r2SCAN on HSE06 geometries run on 3C-carborundum, nearest-neighbor V_Si–O_C pair, 3C polytype, charge +1, spin 3/2, about C3v symmetry (remark: a state with opposed spins is lower; not HSE06's ground state) finished: total net spin on carbon atoms = 2.85 electrons, total net spin on oxygen atoms = 0.02 electrons, total net spin on silicon atoms = 0.13 electrons